Computed values

formula	symmetry	functional	energy of mixing from Ga3Al2BAs6 and In3Al2BAs6 in the Cm structure [meV/atom]
monoclinic In₂GaAl₂BAs₆	Cm	SOGGA11	-16.92